Calculated properties

- Bi2 Cl1 In1 S4 in C2/m, monoclinic, (010) surface plane, slab thickness = 9.7 Å: HSE surface energy 0.39 J/m²
- Zr3Ir in I-42m, (100) surface, 13.3 Å film: GGA-PBEsol surface energy 2.09 J/m²
- Ni2ZrGe2 in P4/nmm, (100) surface, 5.7 Å film: TM (remark: doubtful: it includes the strain energy of another functional's geometry) surface energy 1.95 J/m²
- Cu1 O6 Y3 in P-1, triclinic, (110) surface plane, slab thickness = 8.6 Å: r²SCAN surface energy 1.22 J/m²
- Sr2ZnNBi in P21/m, (010) surface, 4.2 Å film: vdW-DF-cx (remark: doubtful: it includes the strain energy of another functional's geometry) surface energy 0.83 J/m²
- Ir4 Ni1 Ru4 in I4/mmm, tetragonal, (110) surface plane, slab thickness = 11.3 Å: GGA-PBEsol surface energy 3.64 J/m²
- Ag1 Cl6 Cu1 Tl2 in I4/mmm, tetragonal, (100) surface plane, slab thickness = 10.3 Å: r²SCAN surface energy 0.24 J/m²
- Mo1 Ta2 W1 in P4/mmm, tetragonal, (110) surface plane, slab thickness = 4.5 Å: PET-MAD-S 1.6 (machine-learned potential) surface energy 2.98 J/m²